DFT results

At the GGA-PBEsol level, AlSb(100) surface in I-4m2, tetragonal (10.9 Å thick film) shows a calculated band gap of 0.00 eV. Experiment gives bulk AlSb (F-43m) a band gap of 1.63 eV (300 K, bulk).
At the HSEsol level, ordered Ga0.5In0.5Sb in P3m1, trigonal shows a calculated band gap of 0.00 eV. Measurements on Ga0.5In0.5Sb (alloy, F-43m) find a band gap of 0.43 eV.
According to HSE06@PBE, YAlO3 in R32 has a calculated band gap of 6.05 eV.
At the GGA-PBEsol level, a 2D form of ZrSnTe10 shows a calculated band gap of 0.00 eV.